DFT results

Compound	Space group	Case	Theory	Remark	Result
Ba₆PdN	No. 148	S replacing N (SN), 1 in every 4 substituted	GGA-PBEsol	-	D(E) averaged from about 0.4 eV below to about 0.4 eV above E_F 1.063 states/eV per atom
T′-phase lanthanum copper oxide	-	-	optPBE-vdW	-	D(E) averaged from about 0.4 eV below to about 0.4 eV above E_F 0.244 states/eV per atom
Zr₆MoAg	No. 12	W replacing Mo (WMo), 1 in every 4 substituted	r²SCAN	-	D(E) averaged from about 0.4 eV below to about 0.4 eV above E_F 1.027 states/eV per atom
Ti₂AlN	No. 194	Co replacing Ti (CoTi), 1 in every 16 substituted	rMS-RPBEl	-	D(E) averaged from about 0.4 eV below to about 0.4 eV above E_F 0.409 states/eV per atom; spin polarisation in the vicinity of the Fermi level 0.35 %; net spin magnetization integrated over the cell 1.834 μB; maximum local spin moment 1.504 μB
Ti2In	P63/mmc	neutral O interstitial, 36-atom cell	HSE	-	D(E) averaged from about 0.4 eV below to about 0.4 eV above E_F 0.684 states/eV per atom
Sr2Pd4In3Ga	P-4m2	Ca substituting for Sr, 1 in 8	r²SCAN	-	D(E) averaged from about 0.4 eV below to about 0.4 eV above E_F 0.458 states/eV per atom
Ni₂CuIn	No. 119	neutral In-site vacancy (VIn), 32 atoms per supercell	r²SCAN	doubtful: the average over energy may be far from the value at the Fermi level itself, and can even change the other way	D(E) averaged from about 0.4 eV below to about 0.4 eV above E_F 0.897 states/eV per atom
iridium disulphide (IrS₂)	No. 205	-	TASK	-	D(E) averaged from about 0.4 eV below to about 0.4 eV above E_F 0.635 states/eV per atom